| compound | space group | system | method | remark | result |
|---|---|---|---|---|---|
| Pca2_1 ZrO2:(Y,Si) with 6.25% Y and 3.12% Si on the cation sublattice and 1.56% charge-compensating V_O on the O sublattice | - | zero pressure, one Zr29Y2SiO63 SQS | HSE06 | - | orientationally averaged static dielectric constant, clamped cell 25.6; clamped static relative permittivity along a (long axis) 20.8; εb at fixed strain (static) 26.7; κ along the polar axis c (static, fixed strain) 29.3 |
| pristine am-InGaZnO4 surface | - | C atom (bonded to 3 H and C; C-C 1.51 Å) of intact adsorbed AlMe2(OiPr), coverage 0.86 × 10¹⁴ cm⁻² | HSE06 ΔSCF on r2SCAN+rVV10 geometries | its lab check passed, but had no case like this; one small patch, and a learned potential made the glass | C 1s XPS peak position on a binding-energy scale zeroed at the adsorbate-free surface's vacuum level and calibrated with one measured line 290.52 eV |
| AlH(N(CH3)3)* decomposition to AlH* and N(CH3)3* over Cu(111) | - | - | harmonic transition-state theory on rev-vdW-DF2 | this method missed its lab check on barriers | log10 of the forward rate constant in s⁻¹ at 200 °C 6.7; log10 of the forward rate constant in s⁻¹ at 300 °C 7.9; log10 of the forward rate constant in s⁻¹ at 400 °C 8.7; log10(k_rev/s⁻¹) at 300 °C, per site at unit coverages 9.9 |
| the reaction MoO2Br2* + Al* → MoO2Br* + AlBr* on Mo(111) | - | - | rev-vdW-DF2 | this method missed its lab check | transition-state energy relative to the separately adsorbed reactants 0.78 eV |
| fcc calcium metal | - | - | PBEsol + Boltzmann transport | - | phonon-limited electron mean free path at 295 K, calculated as ρλ divided by the phonon-limited resistivity 12.6 nm; current-weighted electron mean free path at 295 K 14.3 nm |
| the gas-phase dissociative ionization e⁻ + SiCpCl2 → SiCpCl⁺ + Cl + 2 e⁻ | - | - | r2SCAN-D4//ωB97X-D3(BJ) | not checked against measurements | Eth (thermochemical, 0 K) 10.62 eV |
| interstitial C near the interface of SiO2 on the polar faces of 4H-SiC | - | 0.6 Å into the amorphous SiO2 from interface 2, the C face, (000-1), of 4H-SiC against SiO2, bonded to 1 C + 2 O at charge +2, bonded to 1 C + 1 H + 1 O + 1 Si at charge -2 | HSE06 | one site in one model; includes a wider rearrangement of the stack; this method missed its lab check | defect effective U parameter centered on charge state +1 -0.98 eV; defect effective U parameter centered on charge state 0 3.62 eV |
| carborundum | F-43m, no. 216 | C recoil, individual trajectory, 184-atom cell, T = 0 K, struck atom bound to 4 Si atoms and given 20.6 eV of kinetic energy, directed about 3° from [111] and 68° from the direction of a bonding partner, Si atom 3.2 Å forward along the recoil axis at a lateral offset of 1.6 Å | HSE06 on r2SCAN geometries | not checked against measurements | total formation energy of the relaxed residual defects 6.36 eV |
| wurtzite gallium mononitride | P63mc, no. 186 | pair made of germanium substituting for gallium and a gallium vacancy, charge 0, spin 1, about C1 symmetry, nucleus: Ga with 4 N at 1.92 to 1.95 Å, 1.92 Å from the atom with the most spin, the lower in isotropic coupling's size of 2 such | HSE06 | the isotropic part lacks core polarization | Fermi contact term for ⁶⁹Ga -51.4 MHz; anisotropic part (A∥ − a_iso)/2 of the ⁶⁹Ga hyperfine interaction 0.48 MHz |
| heavily niobium-doped In2O3 (Ia-3) with 6.25% indium-site substitution (1.9×10²¹ cm⁻³) | - | neutral impurity under periodic boundary conditions, site surrounded by 6 O, site-symmetry group 2, cell held at the undoped r2SCAN lattice, without spin-orbit coupling | TASK on r2SCAN geometries | not checked against measurements; another form is close in energy, and other methods may prefer it; one dopant per cell can't show mixed charge states | number of delocalised electrons contributed per dopant 1 |
| wurtzite-type AlN with Sc substituting 50% of the cations in c-axis-oriented columns | - | zero stress, Al24Sc24N48 supercell, lowest-energy unconstrained polarization switching path found for 48 formula units | HSE06 on r2SCAN+rVV10 geometries | not checked against measurements | activation barrier for ferroelectric switching 31.1 meV per formula unit |
| isolated neutral Sn–I diatomic system | - | lowest state found, referenced to the free atoms | scalar-relativistic r2SCAN | not checked against measurements | potential energy of interaction with the atoms 0.35 Å apart 9626.9 eV; potential energy of interaction with the atoms 0.4 Å apart 6739.4 eV; potential energy of interaction with the atoms 0.45 Å apart 4886.3 eV; potential energy of interaction with the atoms 0.5 Å apart 3619.3 eV; potential energy of interaction with the atoms 0.6 Å apart 2044.8 eV; potential energy of interaction with the atoms 0.7 Å apart 1203.9 eV |